Calculations on a (111)-oriented surface of BaCu3O4 (Cmmm, no. 65) (outermost layer O, subsurface Cu, from the bulk band edges) with DFT-r2SCAN yield an electron affinity (EA) of 3.6 eV.

With DFT-r2SCAN, we obtain for a (001)-oriented surface of KOH (caustic potash) (P21/c, no. 14) (outermost layer H, subsurface O, from the bulk band edges) an electron affinity (EA) of 0.1 eV.